Calculated properties

Crystal	Symmetry	Case	Method	Remark	Result
Sc2Cr2CSi2	C2/m, No. 12	-	DFT (LDA)	-	density of states within about 0.2 eV of the Fermi level 0.387 states/eV per atom
(10-10) Ti2NiAl3 surface	P63/mmc, No. 194	thickness t = 13.2 Å	DFT (r2SCAN)	-	density of states within about 0.2 eV of the Fermi level 0.536 states/eV per atom; spin polarisation near the Fermi level -22.79 %; largest spin moment on one atom 1.108 μB
(1 0 1) AuAl surface	P4/nmm, No. 129	thickness t = 8.8 Å	hybrid DFT (HSE06)	-	density of states within about 0.2 eV of the Fermi level 0.333 states/eV per atom
(1 1 0) Rh5Pd surface	P4/mmm, No. 123	thickness t = 5.7 Å	DFT (r2SCAN)	doubtful	density of states within about 0.2 eV of the Fermi level 1.592 states/eV per atom
(0 1 0) TaPt5 surface	Cmmm, No. 65	thickness t = 11.8 Å	EV93	-	density of states within about 0.2 eV of the Fermi level 0.707 states/eV per atom
RhPt5Pd4	P4/mmm, No. 123	-	r2SCAN-L	-	density of states within about 0.2 eV of the Fermi level 1.842 states/eV per atom
CaPdNiP2	I-4m2, No. 119	-	DFT (LDA)	-	density of states within about 0.2 eV of the Fermi level 0.427 states/eV per atom
(10-10) PdNi3 surface	R-3m, No. 166	thickness t = 4.4 Å	hybrid DFT (HSE06)	-	density of states within about 0.2 eV of the Fermi level 0.251 states/eV per atom; spin polarisation near the Fermi level -13.48 %; largest spin moment on one atom 1.272 μB
SrB2C2	-	(100) film, about 8 Å thick ({110} on the underlying tetragonal axes), with Al for the outermost B	DFT (PBEsol)	-	density of states within about 0.2 eV of the Fermi level 0.216 states/eV per atom
(11-20) Co2Ni7 surface	P-31m, No. 162	thickness t = 4.2 Å	DFT (PBEsol)	-	density of states within about 0.2 eV of the Fermi level 1.593 states/eV per atom; spin polarisation near the Fermi level -76.45 %; largest spin moment on one atom 1.870 μB
(1 0 0) Sr2Pd surface	I4/mcm, No. 140	thickness t = 11.1 Å	HISS	-	density of states within about 0.2 eV of the Fermi level 0.429 states/eV per atom
(0 0 1) La2IrRhB2N2 surface	P-4m2, No. 115	thickness t = 7.5 Å	DFT (PBEsol)	-	density of states within about 0.2 eV of the Fermi level 0.315 states/eV per atom
(1 0 0) Pt8Ni surface	I4/mmm, No. 139	thickness t = 4.1 Å	GAM	-	density of states within about 0.2 eV of the Fermi level 2.568 states/eV per atom; spin polarisation near the Fermi level -17.77 %; largest spin moment on one atom 0.868 μB
(10-10) La6RhCo2 surface	P-31m, No. 162	thickness t = 12.1 Å	HSEsol	-	density of states within about 0.2 eV of the Fermi level 0.866 states/eV per atom
(0 0 1) Pt7Ag5 surface	C2/m, No. 12	thickness t = 20.6 Å	hybrid DFT (HSE06)	-	density of states within about 0.2 eV of the Fermi level 0.435 states/eV per atom
LaAl2C2	P-3m1, No. 164	-	vdW-DF3-opt1	-	density of states within about 0.2 eV of the Fermi level 0.255 states/eV per atom